Simulation summary

formula  space group  functional  electronic DOS at the Fermi energy [per eV per atom]
ScPd3Cu2  Cmmm, no. 65  r2SCAN meta-GGA  0.38
Y3Pd12In  P4/mmm, no. 123  r2SCAN meta-GGA  0.48